According to rev-vdW-DF2, the reaction cyclo[CH(CH3)CH2CH2CH2CH2]* → cyclo[C(CH3)CH2CH2CH2CH2]* + H* on Si-terminated PtSi(011) (axes b < a < c) (remark: this method missed its lab check; further bonds break past the saddle) has an activation energy from the adsorbed reactant of 1.00 eV and a transition-state energy relative to the gas-phase reactant of 0.48 eV. According to DFT (r2SCAN), heavily tin-doped GaAs (F-43m, 1.4×10²¹ dopant atoms/cm³ on 6.25% of the gallium sites) (neutral dopants in a periodic supercell, undoped r2SCAN lattice parameters) (remark: not checked against measurements; rough, as the carriers share unlike valleys) has a computed ΔE_g from dopant-induced strain only of -0.205 eV. According to RPBE-D3(0) on r2SCAN+rVV10 geometries, a single NO molecule on pristine unsupported hexagonal BL SiO₂ (remark: r2SCAN+rVV10 missed its lab check on the few such cases measured) has an adsorption energy (in its physisorption well on the way out, negative if bound) of -0.099 eV, an adsorption energy (in its physisorption well on the way in, negative if bound) of -0.083 eV and an adsorption energy in the well inside the pore (vs. free gas, negative if bound) of 0.084 eV. At the DFT (r2SCAN) level, a defect pair of an arsenic vacancy defect and an aluminum vacancy defect in B3 aluminum arsenide (energetically preferred configuration in each charge state) (remark: not checked against measurements) shows a lowest of the three principal elastic dipole components, charge -2, Fermi level pinned to the VBM (positive = lattice dilation) of -13.8 eV, a second-largest principal value of the elastic dipole tensor P_ij at q = -2 with the Fermi level at the valence band edge (positive sign for expansion) of -13.8 eV and a maximum principal elastic dipole, charge -2, E_F − E_VBM = 0 (positive for expansion) of -8.7 eV. At the scalar-relativistic r2SCAN level, a neutral Lu atom interacting with a neutral Os atom in vacuum (lowest state found, repulsive part of V(R), classical collision of moving Os with stationary Lu, lab-frame projectile energy) (remark: not checked against measurements) shows a stopping cross section due to elastic nuclear collisions at 209 eV of 513 eV Å², a stopping cross section due to elastic nuclear collisions at 626 eV of 1060 eV Å², a stopping cross section due to elastic nuclear collisions at 2087 eV of 2190 eV Å² and a stopping cross section due to elastic nuclear collisions at 6262 eV of 3920 eV Å². According to r2SCAN+rVV10, the reaction C5H7O2* + H2O → Hacac + OH* at a full inhibitor layer of acetylacetone (enol) (bound by Hacac + OH* → C5H7O2* + H2O; 3.1 per nm²) on amorphous Ta₂O₅ surface bearing 4.7 OH groups per nm² (1.27 nm² surface unit cell) (remark: this method missed its lab check on layers' densities and losses; one patch of a glass that a learned potential made; the slab has a lower form) has a reaction energy from the separated reactants to the adsorbed products of -0.47 eV, a reaction energy from the separated reactants to the separated products of 1.03 eV, a ΔE_rxn (separated reactants → separated products, surface annealed) of 0.87 eV and an E_des of the gaseous product of 1.50 eV. At the r2SCAN ΔSCF level, an O atom (neighbours Zn at 1.83 Å (which has 3 O), Ga at 1.84 Å (4 O), In at 2.15 Å (6 O); 3.07 Å from the defect) at an O vacancy (charge +2; the missing O was bonded to 1 Ga and 3 Zn; nearest metals Ga at 2.3 Å, Zn at 2.6 Å, Zn at 3.1 Å, Zn at 3.5 Å and Ga at 3.6 Å) in low-density a-InGaZnO₄ model with ρ = 5.53 g·cm⁻³ (remark: not checked against measurements; a learned potential made the glass; without the cell's charged background, about 0.2 eV higher per unit of positive charge) shows an O 1s XPS binding energy shift vs. the mean over O atoms in the defect-free film of -0.17 eV. At the a collision-limit estimate on PBE0-D3(BJ) level, the gas-phase reaction AlCpMe2 → AlMe2 + Cp (remark: not checked against measurements) shows an upper limit of log10 k∞ (k∞ in s⁻¹) at 200 °C of -16.5, an upper limit of log10 k∞ (k∞ in s⁻¹) at 300 °C of -10.2 and an upper limit of log10 k∞ (k∞ in s⁻¹) at 400 °C of -5.8. According to PBE0-D3(BJ), gaseous [La(SMe)3]2 has a shortest La-S distance, centre to ligand of 2.680 Å, a longest La-S bond length, centre to ligand of 2.912 Å, a partial charge on the central La from IAO population analysis of 0.86 e, a net atomic charge of the central lanthanum atom by Bader partitioning of 1.91 e and a distance between the two central atoms of 3.477 Å. According to DD-r2SCAN, Tc on Si's site in zinc-blende SiGe [F-43m] (an ordered alloy, net spin 1 μB at charge 0 and 0 μB at charge -1) (remark: such barriers missed their lab check, and real ones can be far lower) has a classical activation energy for electron capture at charge 0, from the CC diagram of 1.50 eV, a Marcus-theory energy barrier to electron capture, initial charge 0 of 1.77 eV, a classical hole capture barrier at charge -1 from the configuration coordinate diagram of 0.78 eV and a hole capture barrier from Marcus theory (initial charge state -1) of 0.59 eV. At the rev-vdW-DF2 level, C₆H₆ on CO-precovered Rh(111) (7.9 CO/nm²) (1.01 nm² surface supercell) (remark: this method missed its lab check on clean surfaces) shows a ΔE_ads (negative for stable adsorption) of -1.80 eV. According to HSE06 ΔSCF on r2SCAN+rVV10 geometries, an F atom (bonded to Si of the surface; one of 2 alike) of reacted SF6 (split into F4S (with no bond to the surface) and 2 × F (on Si)) on Si(100)-2×1 surface saturated with H–Si–Si–OH dimers, all oriented the same way within a row (coverage 0.85 × 10¹⁴ cm⁻²) (remark: not checked against measurements; other products may be lower) has a F 1s CLS vs. S-bonded F in gas-phase SF₆ of -4.79 eV.